When the recoil ejection of TiO from the surface of initially bare TiN(100) with 2.8 O_N substitutions per nm² (11.07 eV recoil along the outward surface normal applied to TiO as a unit, bridging ligands included, 3 Ti-N, 1 Ti-O and 4 O-Ti surface bonds, Ti 0.22 Å beneath the topmost atom, 0.71 nm² supercell, T = 0 K, single MD trajectory) is calculated with r2SCAN molecular dynamics, the mag. moment on the TiO (atomic spheres, 9.24 fs) is 0.77 Bohr magnetons, the mag. moment on the TiO (atomic spheres, 19.42 fs) is 1.13 Bohr magnetons, the mag. moment on the TiO (atomic spheres, 30.68 fs) is 1.35 Bohr magnetons, the mag. moment on the TiO (atomic spheres, 43.76 fs) is 1.22 Bohr magnetons, the mag. moment on the TiO (atomic spheres, 59.07 fs) is 1.22 Bohr magnetons and the mag. moment on the TiO (atomic spheres, 78.57 fs) is 1.46 Bohr magnetons.